First-principles data

1. ordered In₀.₂Ga₀.₈P₀.₆As₀.₄ (R3m, No. 160): DFT (LDA) average electron effective mass 0.05 mₑ
2. BrCl₂OV (C2/m, No. 12): rVV10 (remark: doubtful) average electron effective mass 2.24 mₑ
3. BiGeInS (P3m1, No. 156): PBEsol+D3(BJ) (remark: doubtful) average electron effective mass 0.52 mₑ
4. Y3Sc2Al2N7 (R-3m): EV93 average electron effective mass 0.29 mₑ
5. KVCl6 (R-3): DFT (LDA) (remark: doubtful) average electron effective mass 2.04 mₑ
6. GaKTe₂ (I4/mcm, No. 140): DFT-PBEsol average electron effective mass 0.25 mₑ
7. HgPb₅Se₃Te₃ (P3m1, No. 156): TASK (remark: doubtful) average electron effective mass 0.26 mₑ
8. ordered Mg₀.₅Zn₀.₅Se₀.₇₅Te₀.₂₅ (Pm, No. 6): DFT (LDA) average electron effective mass 0.12 mₑ
9. BaPdTe (I4₁md, No. 109): N12 average electron effective mass 0.13 mₑ
10. AlF₆Sb (R3̄, No. 148): DFT-HSE06 (remark: doubtful) average electron effective mass 0.91 mₑ
11. AsClTe (P3m1, No. 156): DFT-r2SCAN average electron effective mass 0.20 mₑ
12. As₄BeSi₂Zn (I4̄2m, No. 121): DFT (LDA) average electron effective mass 0.16 mₑ
13. KLu₂NbO₆ (C2/m, No. 12): DFT-PBEsol (remark: doubtful) average electron effective mass 2.60 mₑ
14. Mg4VO5 (I4/m): LDA+SOC (remark: not the ground state) average electron effective mass 0.36 mₑ
15. Ca3In2O6 (I4/mmm): DFT-PBEsol average electron effective mass 0.30 mₑ
16. AuSbS2 (P-1): DFT-PBEsol average electron effective mass 0.36 mₑ